Calculated properties

Crystal  System  Functional  Remark  Result
methylated amorphous SiO2 (a model of SiOCH), with 2.8 Si-CH3 and 1.4 OH per nm², carrying the product of O-H* + Ru(cymene)(chd) → O-Ru(cymene)(chd·H)*  reaction Ru(cymene)(chd·H)* + H2 → RuH(cymene)(chd·H)* + H* (with that H on an atom that held the fragment), 1.45 nm² of surface per supercell  rev-vdW-DF2//r2SCAN+rVV10  not checked against measurements; a lower path may exist; one patch of a glass that a learned potential made; the slab may have a lower form  ΔE‡ (from the adsorbed state) 0.98 eV; energy of the transition state with respect to the separated reactants 0.90 eV
amorphous Si₃N₄ slab bearing 4.3 NH₂ and 4.3 NH per square nanometer of surface  etch step (*N)3SiF + HF(g) + H2O(g) → (*N)2SiF2 + *NH + H2O(g) (HF breaking the Si-N back bond, with H2O as the proton's relay), attack on the 1.74 Å bond of the Si with pre-reaction bonds to F (1.61 Å) and N (1.74, 1.74, 1.75 Å), in a cell of 1.16 nm²  HSE06-D3(BJ)//r2SCAN+rVV10 with a CCSD(T) cluster correction  r2SCAN+rVV10 missed its lab check on barriers; a lower path may exist; its edge-sharing tetrahedra may be unusually reactive; one patch of a glass that a learned potential made; one site of one small amorphous model; the surface is metastable, as it has a lower form  intrinsic activation barrier (referenced to the adsorbed reactants) 2.08 eV; energy of the transition state with respect to the infinitely separated reactants 0.95 eV; ΔE‡_rev (adsorbed products → TS) 2.69 eV